Calculated properties

optB88-vdW//r²SCAN+rVV10 run on clean Co(0001) surface, reaction Zr(NMe2)4 → Zr(NMe2)3* + NMe2* (Zr(NMe2)4 = tetrakis(dimethylamido)zirconium), 0.84 nm² of surface per supercell (remark: not checked against measurements) finished: reaction energy before product desorption, relative to the separated reactants = -2.32 eV
DFT (PBEsol) run on Bi_5 supported on bare W2N(001) with the tetragonal β-Mo2N structure, energetically best arrangement flat on the substrate (remark: the surface is metastable, as it has a lower form) finished: minimum intra-cluster Bi-Bi bond length = 2.97 Å, shortest distance to a surface W atom = 2.88 Å, Q_Bader of the cluster = -0.55 e, Hirshfeld-partitioned net spin moment on the supported cluster = 0.0 μB, adhesion energy of the cluster to the support, without cluster relaxation energy (positive = attractive) = 16.01 eV